## orthorhombic PuWC<sub>2</sub> (plutonium tungsten carbide) (space group Pnma)
DFT (r2SCAN) results
electron occupation of the 6d subshell per plutonium atom: 2.4
electron occupation of the 5f subshell per plutonium atom: 5.1
occupied Pu 5f band center relative to the Fermi level: -1.47 eV
electron occupation of the 5d subshell per tungsten atom: 4.5
electron occupation of the 2p subshell per carbon atom: 3.1
occupied C 2p band center relative to the Fermi level: -3.70 eV

## hexagonal TiNb<sub>2</sub>AlB<sub>8</sub> (titanium niobium aluminum boride) (space group P6/mmm)
DFT (r2SCAN) results
electron occupation of the 2p subshell per boron atom: 2.6
occupied B 2p band center relative to the Fermi level: -5.86 eV

## Sr8Bi5Se (space group I-4)
r²SCAN+rVV10 results
electron occupation of the 6s subshell per bismuth atom: 1.8
occupied Bi 6s band center relative to the Fermi level: -9.68 eV
electron occupation of the 6p subshell per bismuth atom: 4.8
occupied Bi 6p band center relative to the Fermi level: -1.06 eV
electron occupation of the 4p subshell per selenium atom: 5.4
occupied Se 4p band center relative to the Fermi level: -2.72 eV

## CuAgIn (space group Pnma)
DFT (r2SCAN) results
electron occupation of the 3d subshell per copper atom: 9.8
occupied Cu 3d band center relative to the Fermi level: -3.33 eV
electron occupation of the 4d subshell per silver atom: 9.8
occupied Ag 4d band center relative to the Fermi level: -5.44 eV
electron occupation of the 5s subshell per indium atom: 1.3
occupied In 5s band center relative to the Fermi level: -6.16 eV

## monoclinic intermetallic MgAgZn<sub>3</sub> (space group P2<sub>1</sub>/m)
DFT (r2SCAN) results
electron occupation of the 4d subshell per silver atom: 9.9
occupied Ag 4d band center relative to the Fermi level: -5.34 eV
electron occupation of the 3d subshell per zinc atom: 10
occupied Zn 3d band center relative to the Fermi level: -7.82 eV

## KAgMn2Br6 (space group C2/c)
r²SCAN+U+rVV10 results
electron occupation of the 3p subshell per potassium atom: 6.0
K 3p-band center vs. VBM (occupied states): -12.26 eV
electron occupation of the 4d subshell per silver atom: 9.9
Ag 4d-band center vs. VBM (occupied states): -1.97 eV
electron occupation of the 3d subshell per manganese atom: 5.2
Mn 3d-band center vs. VBM (occupied states): -3.38 eV

## hexagonal intermetallic La<sub>2</sub>Mg<sub>6</sub>Sn<sub>3</sub> (space group P-62m)
DFT (r2SCAN) results
electron occupation of the 5d subshell per lanthanum atom: 2.4
occupied La 5d band center relative to the Fermi level: -1.86 eV
electron occupation of the 4f subshell per lanthanum atom: 0.2
occupied La 4f band center relative to the Fermi level: -1.26 eV
electron occupation of the 5s subshell per tin atom: 1.6
occupied Sn 5s band center relative to the Fermi level: -7.67 eV

## cubic ScBa<sub>2</sub>TeO<sub>6</sub> (space group Fm-3m)
DFT (r2SCAN) results
electron occupation of the 5p subshell per tellurium atom: 1.5
occupied Te 5p band center relative to the Fermi level: -7.38 eV
electron occupation of the 2p subshell per oxygen atom: 5.0
occupied O 2p band center relative to the Fermi level: -4.42 eV

## La2IrPd3Ge4 (space group P4mm)
DFT (r2SCAN) results
electron occupation of the 4d subshell per palladium atom: 9.2
occupied Pd 4d band center relative to the Fermi level: -3.56 eV
electron occupation of the 4s subshell per germanium atom: 1.4
occupied Ge 4s band center relative to the Fermi level: -8.96 eV
electron occupation of the 4p subshell per germanium atom: 2.8
occupied Ge 4p band center relative to the Fermi level: -3.25 eV

## TiNi2Au (space group Pmmn)
DFT (r2SCAN) results
electron occupation of the 3d subshell per titanium atom: 2.9
occupied Ti 3d band center relative to the Fermi level: -2.39 eV
electron occupation of the 3d subshell per nickel atom: 8.9
occupied Ni 3d band center relative to the Fermi level: -1.84 eV
electron occupation of the 5d subshell per gold atom: 9.5
occupied Au 5d band center relative to the Fermi level: -5.70 eV

## BaSr2Ge (space group Cmcm)
DFT (r2SCAN) results
electron occupation of the 5p subshell per barium atom: 6.0
occupied Ba 5p band center relative to the Fermi level: -14.52 eV
electron occupation of the 4s subshell per germanium atom: 1.8
occupied Ge 4s band center relative to the Fermi level: -7.55 eV
electron occupation of the 4p subshell per germanium atom: 4.4
occupied Ge 4p band center relative to the Fermi level: -1.30 eV

## YIn4I7 (space group C2/m)
r²SCAN+rVV10 results
electron occupation of the 4d subshell per yttrium atom: 1.8
electron occupation of the 5s subshell per indium atom: 1.9
In 5s-band center vs. VBM (occupied states): -3.06 eV
electron occupation of the 5p subshell per indium atom: 1.0
electron occupation of the 5p subshell per iodine atom: 5.3
I 5p-band center vs. VBM (occupied states): -2.18 eV

## triclinic Mn<sub>2</sub>NbV<sub>3</sub>O<sub>12</sub> (manganese niobium vanadium oxide) (space group P1)
r²SCAN+U results
electron occupation of the 2p subshell per oxygen atom: 4.8
O 2p-band center vs. VBM (occupied states): -3.70 eV

## monoclinic Ca<sub>3</sub>Ga<sub>4</sub>Ge<sub>4</sub> (calcium gallium germanide) (space group C2/m)
DFT (r2SCAN) results
electron occupation of the 4s subshell per gallium atom: 1.2
occupied Ga 4s band center relative to the Fermi level: -6.48 eV
electron occupation of the 4p subshell per gallium atom: 2.3
occupied Ga 4p band center relative to the Fermi level: -3.76 eV
electron occupation of the 4s subshell per germanium atom: 1.4
occupied Ge 4s band center relative to the Fermi level: -8.96 eV

## tetragonal CaNiRuB<sub>2</sub> (calcium nickel ruthenium boride) (space group I-4m2)
DFT (r2SCAN) results
electron occupation of the 3d subshell per nickel atom: 8.8
occupied Ni 3d band center relative to the Fermi level: -2.53 eV
electron occupation of the 4d subshell per ruthenium atom: 7.4
occupied Ru 4d band center relative to the Fermi level: -3.38 eV
electron occupation of the 2p subshell per boron atom: 2.6
occupied B 2p band center relative to the Fermi level: -3.43 eV

## cubic Ta<sub>4</sub>Pd<sub>2</sub>N (tantalum palladium nitride) (space group Fd-3m)
DFT (r2SCAN) results
electron occupation of the 5d subshell per tantalum atom: 3.8
occupied Ta 5d band center relative to the Fermi level: -2.60 eV
electron occupation of the 4d subshell per palladium atom: 9.1
occupied Pd 4d band center relative to the Fermi level: -4.28 eV
electron occupation of the 2p subshell per nitrogen atom: 4.1
occupied N 2p band center relative to the Fermi level: -6.27 eV

## FeCo6Ge (space group P-6m2)
DFT (r2SCAN) results
electron occupation of the 3d subshell per iron atom: 6.7
occupied Fe 3d band center relative to the Fermi level: -2.84 eV
electron occupation of the 3d subshell per cobalt atom: 7.8
occupied Co 3d band center relative to the Fermi level: -2.63 eV
electron occupation of the 4s subshell per germanium atom: 1.5
occupied Ge 4s band center relative to the Fermi level: -10.25 eV

## Ba12InSi5 (space group Immm)
DFT (r2SCAN) results
electron occupation of the 3p subshell per silicon atom: 4.0
occupied Si 3p band center relative to the Fermi level: -1.25 eV

## tetragonal Cu<sub>5</sub>Zn<sub>2</sub>Si (copper zinc silicide) (space group I4/mmm)
DFT (r2SCAN) results
electron occupation of the 3d subshell per copper atom: 9.8
occupied Cu 3d band center relative to the Fermi level: -3.62 eV
electron occupation of the 3d subshell per zinc atom: 10
occupied Zn 3d band center relative to the Fermi level: -7.93 eV
electron occupation of the 3p subshell per silicon atom: 3.5
occupied Si 3p band center relative to the Fermi level: -4.45 eV

## orthorhombic intermetallic Mg<sub>2</sub>NiIn<sub>3</sub> (space group Cmcm)
DFT (r2SCAN) results
electron occupation of the 3d subshell per nickel atom: 9.0
occupied Ni 3d band center relative to the Fermi level: -1.79 eV
electron occupation of the 5s subshell per indium atom: 1.3
occupied In 5s band center relative to the Fermi level: -5.34 eV
electron occupation of the 5p subshell per indium atom: 2.4
occupied In 5p band center relative to the Fermi level: -2.88 eV

## KHg(BC3N3)(CN) (space group P21/c)
DFT (r2SCAN) results
electron occupation of the 2p subshell per carbon atom: 2.5
C 2p-band center vs. VBM (occupied states): -3.60 eV
electron occupation of the 2p subshell per nitrogen atom: 3.6
N 2p-band center vs. VBM (occupied states): -2.76 eV

## orthorhombic intermetallic VW<sub>3</sub>Mo<sub>2</sub> (space group Cmmm)
DFT (r2SCAN) results
electron occupation of the 3d subshell per vanadium atom: 3.9
occupied V 3d band center relative to the Fermi level: -1.77 eV
electron occupation of the 5d subshell per tungsten atom: 4.9
occupied W 5d band center relative to the Fermi level: -2.90 eV
electron occupation of the 4d subshell per molybdenum atom: 5.2
occupied Mo 4d band center relative to the Fermi level: -2.90 eV

## triclinic NaCmCl<sub>4</sub> (space group P-1)
r²SCAN+rVV10 results
Cm 6d electron count per atom (filled states): 1.7
Cm 5f electron count per atom (filled states): 7.1
occupied Cm 5f band center relative to the VBM: -1.24 eV
electron occupation of the 3p subshell per chlorine atom: 5.5
Cl 3p-band center vs. VBM (occupied states): -1.51 eV

## hexagonal Ca<sub>2</sub>Pt<sub>3</sub>Si (calcium platinum silicide) (space group P6<sub>3</sub>/mmc)
DFT (r2SCAN) results
electron occupation of the 5d subshell per platinum atom: 9.1
occupied Pt 5d band center relative to the Fermi level: -3.54 eV
electron occupation of the 3p subshell per silicon atom: 3.1
occupied Si 3p band center relative to the Fermi level: -3.81 eV